{"compound": "(110) Ba2V2O7 surface", "space_group": "C2/m, No. 12", "system": "18.5-Å-thick slab", "method": "HSE06", "electron affinity (EA) [eV]": 1.61}
{"compound": "CsSrBiBr6", "space_group": "P312", "system": "(11-20) surface, 7.6 Å film", "method": "HISS", "electron affinity (EA) [eV]": 2.59}
{"compound": "alpha-Ga2O3", "space_group": "R-3c", "system": "(11-20) surface, 7.5 Å film", "method": "LDA", "electron affinity (EA) [eV]": 5.88, "experiment": "Ga2O3 (β): electron affinity 4 eV (bulk)"}
{"compound": "(010) Li2TeS3 surface", "space_group": "P21/c, No. 14", "system": "17.0-Å-thick slab", "method": "PBEsol", "electron affinity (EA) [eV]": 5.49}
{"compound": "PbZrF6", "system": "(110) film, t ≈ 9 Å, outermost F atoms replaced with Cl", "method": "r2SCAN", "electron affinity (EA) [eV]": 3.47}
{"compound": "MoCoSi", "space_group": "F-43m", "system": "(110) surface, 7.8 Å film", "method": "LDA", "electron affinity (EA) [eV]": 4.76}
{"compound": "(001) SnGe2 surface", "space_group": "C2/m, No. 12", "system": "H-terminated 8.2 Å slab", "method": "WC", "electron affinity (EA) [eV]": 3.70}
{"compound": "(100) KSr2RuO5 surface", "space_group": "Immm, No. 71", "system": "7.7-Å-thick slab", "method": "HSE06", "remark": "not the ground state", "electron affinity (EA) [eV]": 1.90}
{"compound": "(010) Zn3SeTe2 surface", "space_group": "Cc, No. 9", "system": "12.6-Å-thick slab", "method": "PBEsol", "electron affinity (EA) [eV]": 3.69}
{"compound": "(0001) hexagonal K3Bi surface", "space_group": "P63/mmc, No. 194", "system": "5.4-Å-thick slab", "method": "PBEsol", "electron affinity (EA) [eV]": 1.99}
{"compound": "(100) In2Se5 surface", "space_group": "I4/m, No. 87", "system": "10.9-Å-thick slab", "method": "MS0", "electron affinity (EA) [eV]": 4.48}
{"compound": "MgSiPAs", "system": "(010) film, about 8 Å thick ({110} on the underlying tetragonal axes), with Bi for the outermost As", "method": "r2SCAN", "electron affinity (EA) [eV]": 4.02}
{"compound": "Sn2S2SeTe", "space_group": "Pm, No. 6", "system": "sheet, 1 monolayer", "method": "HSE06+D3(BJ)", "remark": "doubtful", "electron affinity (EA) [eV]": 5.54}
{"compound": "MgSn3O4", "system": "sheet", "method": "LAK", "electron affinity (EA) [eV]": 2.84}
{"compound": "MgSc2SnO6", "system": "(10-10) film, ~9 Å thick, indexed on the ordered crystal's axes, outermost Sc replaced by Al", "method": "HISS", "electron affinity (EA) [eV]": 4.49}
{"compound": "(100) Mg2HgZnS4 surface", "space_group": "I-42m, No. 121", "system": "14.2-Å-thick slab", "method": "HSE06", "electron affinity (EA) [eV]": 3.67}
{"compound": "RbNaPb2As2", "space_group": "P3m1", "system": "(11-20) surface, 8.5 Å film", "method": "PBEsol", "electron affinity (EA) [eV]": 3.07}
{"compound": "Cs2Tl3Cl5", "space_group": "C2/m", "system": "(010) surface, 6.8 Å film", "method": "optB88-vdW", "electron affinity (EA) [eV]": 2.06}
{"compound": "(10-11) hexagonal Y2O3 surface", "space_group": "P-3m1, No. 164", "system": "5.5-Å-thick slab", "method": "PBEsol", "electron affinity (EA) [eV]": 1.58, "experiment": "Y2O3 (Ia-3): electron affinity 1.84 eV"}
{"compound": "(010) Cd3Hg2Se2Te3 surface", "space_group": "Cm, No. 8", "system": "4.5-Å-thick slab", "method": "r2SCAN", "electron affinity (EA) [eV]": 3.70}
{"compound": "(11-20) Cd4ZnS4Se surface", "space_group": "R3m, No. 160", "system": "6.1-Å-thick slab", "method": "LDA", "electron affinity (EA) [eV]": 4.31}
{"compound": "(100) Cd2SnGeAs4 surface", "space_group": "I-4, No. 82", "system": "6.0-Å-thick slab", "method": "r2SCAN", "electron affinity (EA) [eV]": 3.84}
{"compound": "BaSr2O3", "space_group": "Immm", "system": "(100) surface, 9.2 Å film", "method": "LDA", "electron affinity (EA) [eV]": 1.67}
{"compound": "InGa2Te3", "space_group": "Cm, No. 8", "system": "sheet, layer count 2", "method": "PBEsol+D3", "electron affinity (EA) [eV]": 3.55}
{"compound": "(100) RbNaO surface", "space_group": "P4/nmm, No. 129", "system": "8.1-Å-thick slab", "method": "r2SCAN", "electron affinity (EA) [eV]": 0.98}
{"compound": "(100) BaAl2Te4 surface", "space_group": "P4/nbm, No. 125", "system": "12.7-Å-thick slab", "method": "BLYP+D3", "electron affinity (EA) [eV]": 2.95}
{"compound": "CuNb2O6", "system": "(100) film, with a thickness of about 11 Å, orientation given in the ordered crystal's own axes", "method": "N12", "remark": "not the ground state", "electron affinity (EA) [eV]": 5.70}
{"compound": "HgZnS2", "space_group": "Pna21", "system": "(100) surface, 10.2 Å film", "method": "PBEsol", "electron affinity (EA) [eV]": 4.60}
{"compound": "SiSe2", "space_group": "P-4m2, No. 115", "system": "sheet, 1 monolayer", "method": "HSE06+D3", "electron affinity (EA) [eV]": 3.38}
{"compound": "(100) InAl4Sb5 surface", "space_group": "I-4m2, No. 119", "system": "6.6-Å-thick slab", "method": "WC", "electron affinity (EA) [eV]": 4.69}
{"compound": "(100) Sc4TiN4 surface", "space_group": "I4/m, No. 87", "system": "3.5-Å-thick slab", "method": "HISS", "remark": "doubtful", "electron affinity (EA) [eV]": 1.95}
{"compound": "SiP", "space_group": "R-3m, No. 166", "system": "sheet, layer count 3", "method": "HSE06+D3", "electron affinity (EA) [eV]": 4.02}